1. alpha-AlF3 (01-12) slab with one surplus AlF3 formula unit on the surface, reaction Al* + 3 F* + H(Me2amd)(g) → AlF2(Me2amd)(g) + HF(g) (Me2amd = N,N'-dimethylacetamidinate) at the added Al atom (originally bonded to 5 F), 1.92 nm² surface cell: rev-vdW-DF2//r²SCAN+rVV10 (remark: r2SCAN+rVV10 missed its lab check on which materials etch) overall ΔE per removed atom 2.49 eV
2. NO/Cu(111): r²SCAN+rVV10//rev-vdW-DF2 (remark: the same calculation in rev-vdW-DF2 missed its lab check on binding energies) adsorption free energy in the harmonic approximation at 200 °C and 10 Pa -0.12 eV, adsorption free energy in the harmonic approximation at 300 °C and 10 Pa 0.12 eV, adsorption free energy in the harmonic approximation at 400 °C and 10 Pa 0.36 eV
3. amorphous In-Ga-Zn oxide (In:Ga:Zn = 4:2:3), nearest metal to an H on metal at an O vacancy holding one H (charge -1; with two electrons trapped on metals): HSE06 ΔSCF on r²SCAN geometries (remark: not checked against measurements; a learned potential made the glass; without the cell's charged background, about 0.2 eV higher per unit of positive charge; most sites may ionize in a larger cell; most sites are probably less stable than at charge +1) average Zn 2p chemical shift at 5 zinc sites from the mean zinc binding energy in the defect-free film -0.17 eV, min. ΔBE(Zn 2p) (5 Zn sites, vs. mean Zn BE of the defect-free film) -0.39 eV, ΔBE(Zn 2p) relative to the Zn mean in the defect-free film (max of 5 Zn sites) 0.20 eV
4. amorphous In-Zn-O with In:Zn = 1:3, O atom (bonded to 1 In and 3 Zn; 3.44 Å from the defect) at an O vacancy (charge +2; the missing O was bonded to 3 In and 1 Zn; nearest metals In at 2.0 Å, In at 2.2 Å, In at 2.6 Å, Zn at 2.8 Å and Zn at 2.9 Å): LAK on r²SCAN geometries (remark: such values missed their lab check; a learned potential made the glass; includes a lasting rearrangement of the glass) electric quadrupole coupling constant C_Q of the O-17 nucleus 3.41 MHz